{"formula": "AuGaSTe (11-20) surface", "sg": "R3m, no. 160", "case": "6.4 Å thin film", "xc": "PBE", "mean distance to the nearest neighbour [Å]": 2.386, "distance between the film's outermost nuclei [Å]": 4.770, "shortest distance between two atoms [Å]": 2.251}
{"formula": "hexagonal cadmium telluride (10-10) surface", "case": "16.2 Å thin film", "xc": "PBE", "mean distance to the nearest neighbour [Å]": 2.832, "distance between the film's outermost nuclei [Å]": 14.03, "shortest distance between two atoms [Å]": 2.747}
{"formula": "vacancy-ordered double perovskite cesium hexachlorostannate(IV)", "case": "(111) facet, 18.6 Å thin film", "xc": "PBE", "mean distance to the nearest neighbour [Å]": 2.762, "distance between the film's outermost nuclei [Å]": 15.29, "shortest distance between two atoms [Å]": 2.470}
{"formula": "InGaAlAs3 (11-20) surface", "sg": "P3m1, no. 156", "case": "6.2 Å thin film", "xc": "PBEsol", "mean distance to the nearest neighbour [Å]": 2.481, "distance between the film's outermost nuclei [Å]": 4.857, "shortest distance between two atoms [Å]": 2.437}
{"formula": "NbSTe", "sg": "R3m, no. 160", "case": "2D form, 2-layer slab", "xc": "PBE+D3(BJ)", "mean distance to the nearest neighbour [Å]": 2.578, "height between the outermost atoms [Å]": 9.806, "mean spacing of the layers [Å]": 6.404}
{"formula": "La2ScInO6 (010) surface", "sg": "P2_1/c, no. 14", "case": "5.9 Å thin film", "xc": "PBEsol", "mean distance to the nearest neighbour [Å]": 2.098, "distance between the film's outermost nuclei [Å]": 4.758, "shortest distance between two atoms [Å]": 1.988}
{"formula": "Hf2TiS6", "sg": "C2/m, no. 12", "case": "2D form, 1 ML", "xc": "PBE+D3(BJ)", "mean distance to the nearest neighbour [Å]": 2.480, "height between the outermost atoms [Å]": 2.970, "lattice constant a [Å]": 3.548, "lattice constant b [Å]": 18.40}
{"formula": "lanthanum yttrium oxide (LaYO3)", "sg": "P2_1/m, no. 11", "case": "(010) facet, 7.5 Å thin film", "xc": "LDA", "mean distance to the nearest neighbour [Å]": 2.203, "distance between the film's outermost nuclei [Å]": 5.966, "shortest distance between two atoms [Å]": 2.080}
{"formula": "tetrarooseveltite (bismuth(III) arsenate)", "case": "(001) facet, 11.6 Å thin film", "xc": "PBEsol", "mean distance to the nearest neighbour [Å]": 1.834, "distance between the film's outermost nuclei [Å]": 10.49, "shortest distance between two atoms [Å]": 1.697}
{"formula": "IrNiGeSi", "sg": "Pmn21", "case": "(100) surface, 5.3 Å film", "xc": "PBE", "mean distance to the nearest neighbour [Å]": 2.341, "distance between the film's outermost nuclei [Å]": 3.533, "shortest distance between two atoms [Å]": 2.295}
{"formula": "Ni2Cu3 (100) surface", "sg": "C2/m, no. 12", "case": "10.8 Å thin film", "xc": "PBEsol", "mean distance to the nearest neighbour [Å]": 2.427, "distance between the film's outermost nuclei [Å]": 9.826, "shortest distance between two atoms [Å]": 2.414}
{"formula": "Ag4SeTe (010) surface", "sg": "Pc, no. 7", "case": "4.3 Å thin film", "xc": "r²SCAN", "mean distance to the nearest neighbour [Å]": 2.552, "distance between the film's outermost nuclei [Å]": 5.468, "shortest distance between two atoms [Å]": 2.464}
{"formula": "Hf5C2N3 (100) surface", "sg": "R-3m, no. 166", "case": "8.3 Å thin film", "xc": "PBE", "mean distance to the nearest neighbour [Å]": 2.139, "distance between the film's outermost nuclei [Å]": 7.376, "shortest distance between two atoms [Å]": 2.001}
{"formula": "HfZrSe2Te2", "sg": "P2/m", "case": "sheet, 1 layer", "xc": "r2SCAN+D3(BJ)", "mean distance to the nearest neighbour [Å]": 2.745, "height between the outermost atoms [Å]": 3.650, "lattice constant a [Å]": 3.883, "lattice constant b [Å]": 6.714}
{"formula": "Ti2VCN2 (11-20) surface", "sg": "P3m1, no. 156", "case": "5.9 Å thin film", "xc": "PBEsol", "mean distance to the nearest neighbour [Å]": 1.963, "distance between the film's outermost nuclei [Å]": 4.499, "shortest distance between two atoms [Å]": 1.870}
{"formula": "hcp metallic rhodium (0001) surface", "case": "6.5 Å thin film", "xc": "PBEsol", "mean distance to the nearest neighbour [Å]": 2.652, "distance between the film's outermost nuclei [Å]": 4.294, "shortest distance between two atoms [Å]": 2.652}